{"compound": "amorphous In-Ga-Zn oxide (In:Ga:Zn = 2:2:1)", "system": "O atom (bonded to 2 In, 1 Ga and 1 Zn; 2.89 Å from the defect) at interstitial H (charge +1; as a hydroxyl; nearest metals Zn at 2.5 Å, Zn at 2.6 Å, Ga at 2.7 Å, In at 2.7 Å and In at 2.9 Å)", "method": "LAK on r2SCAN geometries", "remark": "such values missed their lab check; a learned potential made the glass", "quadrupole coupling C_Q of ¹⁷O [MHz]": -2.11}
{"compound": "amorphous InGaZnO4 of low density (5.53 g/cm³)", "system": "O atom (bonded to 1 In, 1 Ga and 1 Zn; to 2 Ga and 3 Zn without the defect; 3.44 Å from the defect) at interstitial H (charge -1; as a hydroxyl; nearest metals Ga at 2.4 Å, Zn at 2.5 Å, Zn at 2.5 Å, Zn at 2.9 Å and Ga at 3.1 Å)", "method": "r²SCAN", "remark": "such values missed their lab check; a learned potential made the glass; it may ionize in a larger cell; metals trap two of the electrons, and in HSE06 such forms are almost never as stable as charge +1; includes a lasting rearrangement of the glass", "quadrupole coupling C_Q of ¹⁷O [MHz]": -2.93, "field-gradient asymmetry η": 0.60}
{"compound": "amorphous oxide with a metal composition of In:Ga:Zn = 1:4:1", "system": "O atom (bonded to 3 Ga and 1 Zn at 1.94 to 2.31 Å), melt-quench model no. 1, without defects", "method": "r2SCAN with semicore states", "remark": "such values missed their lab check; a learned potential made the glass", "quadrupole coupling C_Q of ¹⁷O [MHz]": 2.88}
{"compound": "amorphous ternary oxide containing indium and gallium in a mole ratio of 1 to 2", "system": "O atom (bonded to 1 In and 2 Ga; 3.47 Å from the defect) at interstitial H (charge +1; as a hydroxyl; nearest metals Ga at 2.5 Å, Ga at 2.6 Å, In at 2.7 Å, Ga at 2.7 Å and In at 2.9 Å)", "method": "r²SCAN", "remark": "such values missed their lab check; a learned potential made the glass; includes a lasting rearrangement of the glass", "quadrupole coupling C_Q of ¹⁷O [MHz]": 4.16, "field-gradient asymmetry η": 0.19}